Janus SnSeS in P3m1, No. 156 | r2SCAN+rVV10 | E_f -0.47 eV per atom